Computed values

La2NiSn4(110) surface in Amm2, 4.8 Å film / HSE12s / work function: 3.49 eV